rev-vdW-DF2 run on hydroxylated (101) face of α-cristobalite SiO₂ with 4.9 OH nm⁻² present as single silanols, band of the O-H stretch of weakly hydrogen-bonded OH bonded to Hf (one mode per cell) at the reacting site after the step O-Hf(C5H5)(NMe2)(OH)* + H2O → O-Hf(C5H5)(OH)2* + HNMe2 (earlier: HfCp(NMe2)3 binds at O-H and loses NMe2 as HNMe2, then H2O replaces the grafted group's NMe2 with OH, releasing HNMe2), 1.6 nm² cell (remark: such values missed their lab check in r2SCAN+rVV10; the product may have lower forms) finished: harmonic wavenumber = 3581 cm-1